Formula & Case & Method & Remark & ν$_{harm}$ [cm-1] & Harmonic LVM frequency (defect nitrogen pair as ¹⁵N¹⁵N instead of ¹⁴N¹⁴N) [cm-1] \\
\hline
C-type Y$_2$O$_3$ & pair made of a substitutional N impurity at the O site and a substitutional N impurity at the O site ($\mathrm{N_{O}}$–$\mathrm{N_{O}}$), charge +4, C1 symmetry, local vibrational mode: the only one, mainly a stretch of N-N & r2SCAN & its lab check passed, but had no case like this & 2163 & 2090 \\